Formula, Symmetry, Method, Computed spin-resolved band gap (one channel) [eV]
Cu6FeGeSe8, F-43m, HSE06, 1.01